DFT results

Q: What does r2SCAN+rVV10 give for the reaction Sc-O + H2O → Sc-OH + H-O of one molecule with one Sc-O bond in a-Sc2O3 (at the bond giving the lowest saddle point located) (remark: barely checked against measurements; a learned potential made the glass; probably about 0.2 eV too low, to judge by coupled cluster on molecules; the search is unsure in glasses with a metal; the molecule may have easier ways to react; the attacked bond doesn't fully break)?
A: The activation barrier (from the molecule's lowest state beside the bond) is 0.59 eV.

Task: estimate the rev-vdW-DF2//r2SCAN+rVV10 result for the reaction H2(g) + Cl* → H* + HCl(g) (exchange with a surface group; the two bonds swap partners) at a surface Sn atom next to Ge on Cl-covered Ge(001)-2×1 (2.56 nm² cell) (remark: not checked against measurements).
Answer: activation barrier (from the adsorbed state) 1.57 eV, transition-state energy (relative to the separated reactants) 1.54 eV, reverse barrier (from the adsorbed products) 1.01 eV and overall barrier (largest rise from any state to a later one, desorption included) 1.57 eV

Task: estimate the HSE06 result for 6.25 cat.% La-doped tetragonal Hf0.5Zr0.5O2 (P42/nmc) with 1.56% compensating plus 3.12% uncompensated vacancies on the O sites (fully relaxed, single Hf15Zr15La2O61 SQS) (remark: the same calculation in r2SCAN+rVV10 missed its lab check; the tetragonal cell is distorted, and is tetragonal only on average).
Answer: mean static permittivity (at fixed strain) 34.9, lowest principal static permittivity (at fixed strain) 22.9, middle principal static permittivity (at fixed strain) 37.7 and highest principal static permittivity (at fixed strain) 44.0

Task: estimate the r2SCAN ΔSCF on r2SCAN+rVV10 geometries result for a surface Al atom (bonded to 6 Ru and 4 Al, and to Cl of the adsorbate; level with the adsorbate-free surface's top heavy atom) beside reacted TiCl4 (split into Cl3Ti (on Al and Ru) and Cl (on Al and Ru)) on bare RuAl (110) substrate (at a coverage of 1.00/nm²) (remark: its lab check passed, but had no case like this; its calibration, in a metal, may not carry over; other products may be lower).
Answer: core-level Al 2p3/2 binding energy (from the Fermi level, calibrated to one measured line) 72.42 eV

Task: estimate the LAK on r2SCAN geometries result for a Zn atom (bonded to 4 O; to 5 O without the defect; 4.00 Å from the defect) at an O vacancy (charge +2; the missing O was bonded to 2 In, 1 Ga and 1 Zn; nearest metals Zn at 2.2 Å, Ga at 2.4 Å, In at 2.4 Å, In at 2.6 Å and Zn at 3.5 Å) in amorphous InGaZnO_x (In/Ga/Zn molar ratio 2/1/1) (remark: such values missed their lab check; a learned potential made the glass; the sign means little, as η is near 1).
Answer: quadrupole coupling C_Q of ⁶⁷Zn -26.6 MHz

Task: estimate the PBEsol on r2SCAN geometries result for Cu migration by the vacancy mechanism in TiN (Fm-3m) (on N's site, paired with a vacancy of N) (remark: the same calculation in r2SCAN missed its lab check).
Answer: activation energy of diffusion at a fixed vacancy concentration 2.79 eV

Q: What does r2SCAN give for a N atom occupying an As lattice site in zinc-blende gallium(III) arsenide (charge 0, Td symmetry, local vibrational mode: the only one, 3-fold degenerate)?
A: The harmonic wavenumber is 448 cm-1, the harmonic wavenumber (64-site cell, one k-point) is 451 cm-1 and the harmonic wavenumber (¹⁵N in place of ¹⁴N at the defect's N) is 434 cm-1.

Task: estimate the B2GP-PLYP-D3(BJ)//ωB97X-D3(BJ) result for the appearance of H⁺ from gaseous MoHCl4 under electron impact (co-products: MoCl4 + 2 e⁻) (remark: not checked against measurements).
Answer: thermochemical threshold energy at 0 K 14.87 eV

Q: What does r2SCAN give for diffusion of interstitial Co in diamond (carbon) (path: the lowest for long-range travel, charge 0) (remark: a rival form or path lies close; this method missed its lab check)?
A: The migration volume (positive if pressure raises the barrier) is -0.6 Å³, the slope of the migration barrier with tensile biaxial strain in the (001) plane (minimum over orientations) is 4 meV/%, the slope of the migration barrier with tensile biaxial strain in the (001) plane (maximum over orientations) is 62 meV/%, the slope of the migration barrier with tensile strain under uniaxial stress along [110] (minimum over orientations) is -240 meV/% and the slope of the migration barrier with tensile strain under uniaxial stress along [110] (maximum over orientations) is 245 meV/%.

Task: estimate the r2SCAN result for diffusion of the Al vacancy along the coincidence interface of Al3Sc(111) with N-terminated WC-type TaN(0001) (matched at 1:4 surface cells, rotated by 0°, TaN strained by -1.6% and -1.6%) (remark: this method missed its lab check; an idealized interface).
Answer: segregation energy from the same defect in bulk Al3Sc (negative if bound) -0.74 eV

Q: What does harmonic transition-state theory on RPBE//rev-vdW-DF2 give for the fragmentation Ta(NH3)I4(a) → TaI4(a) + NH3(a) on (10-11)-oriented ε-TaN with nitrogen termination?
A: The log10 of the forward rate constant in s⁻¹ (200 °C) is 9.9, the log10 of the forward rate constant in s⁻¹ (300 °C) is 10.6, the log10 of the forward rate constant in s⁻¹ (400 °C) is 11.1 and the log10 of the backward rate constant in s⁻¹ (300 °C, per site at unit coverages) is 4.8.

Q: What does PBEsol give for Pca2₁ ZrO2 with 6.25% Mg on cation sites, compensated by vacancies on 3.12% of O sites ((111)-oriented film at 0% biaxial strain, single Zr30Mg2O62 special quasirandom structure) (remark: not checked against measurements)?
A: The lattice constant a is 5.221 Å, the lattice constant b is 5.036 Å and the lattice constant c is 5.091 Å.

Q: What does optB88-vdW//rev-vdW-DF2 give for MoO2I2 adspecies on the Si termination of Mo5Si3(110) (remark: the same calculation in rev-vdW-DF2 missed its lab check)?
A: The adsorption energy (negative if bound) is -3.36 eV and the formation energy (against Mo(s), HI(g), H2O(g) and H2(g)) is -4.27 eV.

Q: What does HSE06 give for Cl on Se's site in free-standing monolayer GaSe?
A: The most stable charge with Fermi level in mid gap is 1 e, the highest stable charge is 1 e and the lowest stable charge is -1 e.

Task: estimate the HSE06 on r2SCAN geometries result for an In atom (bonded to 5 O at 2.04 to 2.47 Å) in amorphous InGaZnO_x (In/Ga/Zn molar ratio 2/2/1) (defect-free quenched configuration #4) (remark: such values missed their lab check, which had only other elements; a learned potential made the glass).
Answer: quadrupole coupling C_Q of ¹¹⁵In -181 MHz

Task: estimate the HSE06 result for an undercoordinated Si site (one dangling bond, three bonds to O) occupied by B instead of Si near the interface of SiO2 on {0001}-oriented 4H-SiC (4.6 Å from interface 1 on the amorphous SiO2 side, Si-face (0001) 4H-SiC/SiO2 interface) (remark: one site in one model; not checked against measurements).
Answer: passivation reaction energy (negative if exothermic) exchanging atoms with α-rhombohedral B and Si (Fermi level at mid-gap of 4H-SiC) -0.99 eV